Computed values

3R-MoS₂, interstitial P atom by r²SCAN+rVV10 (remark: the spin is unsure; a lower state may be missing) → number of unpaired electrons per defect of charge +3 0.0, number of unpaired electrons per defect of charge +1 0.0, number of unpaired electrons per defect of charge 0 1, number of unpaired electrons per defect of charge -1 0.0
the aqueous cleavage of the Ge-Ge bond of Ge(GeH3)(OH)2-GeH3 (a cluster model of germanium) by HF with HCl, 3 further explicit waters, etchant at 1 mol/L, its parts already together, associative path by ωB97M-V/SMD//B3LYP-D4 (remark: this method missed its lab check; the change with temperature is unreliable; ωB97M-V's barriers for Ge and SiGe are far above those from measured etch rates) → ΔG‡(80 °C, largest rise from reactants or any earlier minimum) 147.4 kJ/mol, log10 of the per-bond transition state theory rate in s⁻¹ at 80 °C with 1 M preformed etchant complex -8.9
o-HfO₂ [Pca2₁], Wᵢ migration, path: the lowest for long-range travel along one line, charge +2 by DFT (r2SCAN) (remark: a rival form or path lies close; a doubtful electronic state; not checked against measurements) → E_m(ΔV/V_0 = -1.5%, hydrostatic strain) 2.773 eV, E_m(ΔV/V_0 = +1.5%, hydrostatic strain) 2.877 eV, migration barrier E_m (ε_biaxial = -2%, (001) plane) 2.436 eV, migration barrier E_m, uniaxially stressed along [100] to -1% strain 2.825 eV, migration barrier E_m, uniaxially stressed along [100] to +1% strain 2.847 eV
rutile-structured TiO₂ with 2 aluminum substituted for titanium and 1 missing oxygen atom per 8 formula units, lowest-energy arrangement considered, -1% biaxial epitaxial strain, (101) film, SG P1, axes as in ideal rutile by DFT (LDA) (remark: the same calculation in r2SCAN+rVV10 missed its lab check; r2SCAN+rVV10 missed a lab check of how strain shifts anatase's soft mode; undoped rutile TiO2 comes out much too soft) → a-axis soft-mode frequency 119 cm^-1, b-axis soft-mode frequency 119 cm^-1, soft-mode frequency along the c axis 155 cm^-1, fraction of the a-axis ionic permittivity due to the soft mode 0.10, soft-mode share of the b-axis lattice permittivity 0.11, soft-mode dielectric strength normalised to the sum over all polar phonons (E ∥ c) 0.53
reaction Ta((CH3)3CNH)(NH)* → Ta((CH3)3CN)(NH)* + H* on N-terminated ε-TaN(10-11) by optB88-vdW//rev-vdW-DF2 (remark: the same calculation in rev-vdW-DF2 missed its lab check) → activation energy from the adsorbed reactant 0.88 eV
amorphous In-Ga-Zn oxide (In:Ga:Zn = 1:1:4), O atom (bonded to 1 Ga and 3 Zn at 1.85 to 2.05 Å), defect-free, quenched sample 1 by r²SCAN with semicore states (remark: such values missed their lab check; a learned potential made the glass) → ¹⁷O QCC (C_Q) -2.39 MHz
Ru(CH₂) on Ru(0001) by optB88-vdW//rev-vdW-DF2 (remark: the same calculation in rev-vdW-DF2 missed its lab check) → formation energy (reference species: Ru(s), CH₄(g), H₂(g)) 1.90 eV
the gas-phase dissociation WEtF5 → WEtF4 + F by ωB97M-V//ωB97X-D3(BJ) (remark: not checked against measurements) → BDE(0 K) 4.16 eV
Ir(C₂H₄)_ads → Ir_ads + C₂H₄_ads on iridium (211) by harmonic transition-state theory on optB88-vdW//rev-vdW-DF2 (remark: the same calculation in rev-vdW-DF2 missed its lab check on barriers) → log10 k_f(200 °C) in s⁻¹ 5.2, log10 k_f(300 °C) in s⁻¹ 6.5, log10 k_f(400 °C) in s⁻¹ 7.3, log10 k_b (s⁻¹ per site, unit coverages) at 300 °C 7.3
clean RuAl(110) surface, I atom (in I3Ti; bonded to Ti, and to Al and 2 Ru of the surface) of reacted TiI4 (split into I3Ti (on Al and Ru) and I (on Al and Ru)), at a coverage of 1.00/nm² by RPBE ΔSCF on r²SCAN+rVV10 geometries (remark: not checked against measurements; other products may be lower) → core-level I 3d5/2 binding-energy shift (relative to I bonded to Ti in gaseous titanium tetraiodide, after adding the adsorbate-free surface's work function) -1.59 eV
amorphous TiO₂ with 4.1×10¹⁴ OH/cm², reaction BuSH → SBu* + H* (by S-H scission; BuSH = butanethiol), 10 Pa gas pressure, 1.46 nm² cell by transition-state theory on HSE06-D3(BJ)//r²SCAN+rVV10 (remark: r2SCAN+rVV10 missed its lab check on sticking probabilities; one patch of a glass that a learned potential made; the product can fall back, so it assumes a further step that takes 1 s; the product is barely a minimum; with estimated vibrations) → log10 of the net rate per site in s⁻¹ at 150 °C, ignoring competing reactions -5.4, log10 of the net rate per site in s⁻¹ at 250 °C, ignoring competing reactions -6.7, log10 of the net rate per site in s⁻¹ at 350 °C, ignoring competing reactions -8.0, log10 of the net rate per site in s⁻¹ at 450 °C, ignoring competing reactions -8.9
gas-phase dissociative electron attachment e⁻ + SiHMe(OEt)2 → SiHMe(OEt) + OEt⁻ by CCSD(T)//ωB97X-D3(BJ) (remark: not checked against measurements) → thermochemical threshold at 0 K 3.53 eV
V_O in a-In-Ga-Zn-O (In:Ga:Zn = 3:1:2), 168-atom cell, configuration 6, Fermi energy at the conduction band edge, ½O₂ reference by HISS (remark: a learned potential made the glass; not checked against measurements; corrected for the glass's own relaxation) → formation energy of the most favorable site in the 0 charge state 2.84 eV
a free-standing (101) film of 6 cation layers cut from tetragonal (P42/nmc) Hf0.5Zr0.5O2, indexed on a 3.6 × 3.6 × 5.2 Å cell, Hf and Zr in alternate planes, with 2 H2O taken up on each face per 45 Å² cell by r²SCAN on r²SCAN+rVV10 geometries (remark: not checked against measurements; sensitive to the arrangement of H) → abs(E_vac(top face) − E_vac(bottom face)) 0.16 eV
Mo1 Si2, [11̄1] step on the (110) surface, C11b structure, unreconstructed, one layer high, from the vicinal (3 2 -1) surface with terraces 9.8 Å wide, lowest-energy edge termination in PBEsol at midway chemical potentials, whose least coordinated atom is Si with 5 neighbours, stoichiometric by LDA on rescaled PBEsol geometries (remark: such dipoles came out smaller than the few measured ones) → step-induced dipole moment μ per edge repeat (μ > 0 lowers the work function) -0.130 D
vacuum-separated ZrO₂ (001) slab containing 6 cation planes and constructed from the tetragonal structure (space group P42/nmc), Miller indices refer to a 3.6 × 3.6 × 5.2 Å cell, 2×1 supercell, clean surfaces by HSE06 on r²SCAN+rVV10 geometries (remark: not checked against measurements; the k-mesh can miss a band edge) → average ionization potential of the two surfaces 8.33 eV, mean of the top- and bottom-surface EAs 3.32 eV, calculated band-gap energy (counting any surface states) 5.0 eV
bare silicon (001) surface with a 2×1 reconstruction, gain peak (mostly the Si-H stretch of SiH3 bonded to Si; the lower in wavenumber of 2 such) in the infrared difference spectrum (after less before, reacting groups only, field normal to the surface, 20 cm-1 line width) of the step Si2H6(g) → Si2H5* + H* (at neighbouring atoms of two dimers in one row (bare Si and bare Ge)), simulation cell of 2.4 nm² by r²SCAN+rVV10 (remark: not checked against measurements; this method's intensities are noisy on Si and Ge, and weak ones by twofold or more; the product may have lower forms) → per-cell gain in infrared absorption intensity, given as that of one equally tall line 16 km/mol
YF₃ (010), reaction Y(acac)2* + F* → Y vacancy + YF(acac)2(g) at a top Y atom (originally bonded to 8 F), cell area 1.66 nm² by r²SCAN+rVV10 (remark: not checked against measurements; a state may be metastable) → E_des of the etch product 5.35 eV
ZB GaAs, gallium–arsenic divacancy, charge -2, atom: Ga with 3 As at 2.51 to 2.63 Å and 1 Ga at 2.92 Å, 2.0 Å from the defect by r²SCAN ΔSCF (remark: such values missed their lab check, which had only other elements; one k-point can split like atoms by about 0.3 eV) → Ga 2p binding energy shift with respect to the pristine bulk -0.56 eV, initial-state contribution to the Ga 2p core-level shift relative to the perfect crystal -0.45 eV, screening contribution to the Ga 2p binding-energy shift with respect to the pristine crystal -0.11 eV
Zn-doped monoclinic ZrO₂ (P21/c) with Zn on 3.12% of cation sites and charge-compensating vacancies on 1.56% of O sites, zero pressure, one Zr₃₁ZnO₆₃ SQS by r²SCAN+rVV10 (remark: not checked against measurements) → total energy difference with respect to the polar Pca2_1 polymorph -34.7 meV per formula unit
Ga on Hf's site near the interface of amorphous HfO2 on amorphous InGaZn4O7, 0.7 Å into the amorphous HfO2 from interface 1, at a site bonded to 5 O, Fermi level at the VBM of amorphous InGaZn4O7, against α-Ga and hcp Hf by DFT (r2SCAN) (remark: one site in one model; not checked against measurements) → E_f (q = +1) 5.99 eV, E_f (q = 0) 6.34 eV, E_f (q = -1) 6.64 eV
ZrF₄(100) in the β phase, reaction Zr* + F* + SiBr4(g) → ZrBr* + SiFBr3(g) at a top Zr atom (originally bonded to 6 F), cell area 1.54 nm² by r²SCAN+rVV10 (remark: not checked against measurements) → reaction energy for uptake of the ligand -0.31 eV
N1 Ti2 [P4₂/mnm], Mn diffusing by the vacancy mechanism, replacing titanium, with a titanium-site vacancy as its partner by RPBE on r²SCAN geometries (remark: not checked against measurements; activation energies built on it missed their lab check) → barrier to migration parallel to the (001) plane 2.16 eV, upper limit on the migration energy for diffusion in all three dimensions 2.24 eV, highest saddle-point energy for solute jumps, relative to the most stable solute–vacancy pair 1.72 eV
low-density amorphous structure of InGaZnO₄ at 4.75 grams per cubic centimetre, Ga atom (bonded to 4 O; 3.95 Å from the defect) at an O vacancy holding one H (charge -1; as H on metal; the missing O was bonded to 3 In; nearest metals In at 2.0 Å, In at 2.2 Å, In at 2.3 Å, Ga at 3.2 Å and Zn at 3.6 Å) by DFT (r2SCAN) (remark: not checked against measurements; a learned potential made the glass; it may ionize in a larger cell; metals trap two of the electrons, and in HSE06 such forms are almost never as stable as charge +1; without the cell's charged background, about 0.2 eV higher per unit of positive charge; with the core hole its sign may differ) → initial-state Ga 1s core-level binding energy shift relative to the Ga average in the defect-free film 0.02 eV, Ga 1s BE shift (initial state only, same atom, defective minus pristine) -0.11 eV
the gas-phase dissociative electron attachment e⁻ + Hf(NMe2)(OH)2 → Hf(OH)2⁻ + NMe2 by PBE0-D3(BJ)//ωB97X-D3(BJ) (remark: not checked against measurements) → thermochemical threshold at 0 K 3.59 eV
the gas-phase dissociation S3⁻ → S2 + S⁻, parent molecule: trisulfur by ωB97M-V//ωB97X-D3(BJ) (remark: not checked against measurements) → reaction energy for dissociation at 0 K 2.90 eV
dissociation of adsorbed Ni(CH₃N(CH₃)CHCH(CH₃)O) into adsorbed Ni and adsorbed CH₃N(CH₃)CHCH(CH₃)O on Ni/Si-terminated NiSi(111) by rev-vdW-DF2 (remark: this method missed its lab check) → activation energy from the adsorbed reactant 0.75 eV
Al adatom on Al-terminated L12 Al3Sc(210), ideal surface with the energetically preferred termination by DFT (r2SCAN) (remark: not checked against measurements; this ideal face wouldn't be stable in equilibrium) → hTST prefactor for jumps in the [001] direction 3.4 THz, size of the imaginary frequency along the reaction coordinate at the transition state, migration along [001] 1.7 THz
O₂_i molecule in a-In-Ga-Zn-O at an In:Ga:Zn atomic ratio of 2:1:3, at a site beside a void where it rests at charge 0 as a triplet O2 molecule, with O bonded to Zn at 2.32 Å, and O bonded to Zn at 2.35 Å, Fermi level at the conduction band minimum, against O2 gas by HSE06 (relaxed in HSE06) (remark: a learned potential made the glass; not checked against measurements, and a related check on crystals missed; without dispersion; one site in one model; includes a lasting rearrangement of the glass) → E_f (q = 0) 2.01 eV
electron-induced dipolar dissociation of gaseous GeFI₂ into F⁻ and GeI₂⁺ by ωB97M-V//ωB97X-D3(BJ) (remark: not checked against measurements) → thermochemical threshold at 0 K 9.07 eV
tetragonal (P42/nmc) Hf₀.₅Zr₀.₅O₂:Y with Y at a cation-site fraction of 18.8% and compensating V_O at an O-site fraction of 4.69%, zero pressure, one Hf₁₃Zr₁₃Y₆O₆₁ SQS by DFT (LDA) (remark: not checked against measurements; the tetragonal cell is distorted, and is tetragonal only on average; nearer to cubic than to tetragonal) → ε_∞ (mean) 5.14
a free-standing (100) film of 6 cation layers cut from polar orthorhombic (Pca21) Hf0.5Zr0.5O2, polar axis c, Hf and Zr in alternate planes, 1×2 cell, bare, doped with 1 Sr for Hf and 1 O vacancy per 51 Å² cell, dopants in the second cation layer at the face with the lower vacuum level before doping by r²SCAN+rVV10 (remark: this method missed its lab check; includes a lasting rearrangement of the host) → segregation energy from the film's middle (negative if favorable) -0.680 eV per Sr